Simulation summary

r2SCAN+rVV10 predicts that a vacuum-separated Hf0.5Zr0.5O2 (110) slab containing 7 cation layers and constructed from the monoclinic structure (space group P21/c) (interleaved Hf and Zr atomic planes, adsorbate-free) (remark: not checked against measurements) has an eff. coordination no., cation layer 7 from the higher-vacuum-level side of 5.3.
r2SCAN+rVV10 predicts that a free-standing (100) film of 7 cation layers cut from monoclinic (P21/c) HfO2 (bare) (remark: not checked against measurements) has an eff. coordination no., cation layer 7 from the higher-vacuum-level side of 4.8.